First-principles data

formula & space group & functional & V/N [A^3/atom] \\
\hline
Mg$_2$Zn$_3$Se$_2$Te$_3$ & R3m, No. 160 & PBEsol & 28.1 \\